{"formula": "rhombohedral In3Ga5As8", "sg": "R3m", "case": "R3m-type order, 38% pairs of dissimilar atoms", "xc": "r2SCAN", "ΔHf [eV atom⁻¹]": -0.40}